MnNiSi2 (space group P21)
functional: r²SCAN
largest spin magnetic moment in an atom-centered sphere: 1.69 Bohr magnetons
energy difference E_non-AM − EAM between the most stable non-altermagnetic and altermagnetic orders: -160 meV per magnetic atom

Nb2NiO6 (space group P4_2/mnm)
functional: r2SCAN+U
largest spin magnetic moment in an atom-centered sphere: 1.70 Bohr magnetons
energy difference E_non-AM − EAM between the most stable non-altermagnetic and altermagnetic orders: -4.4 meV per magnetic atom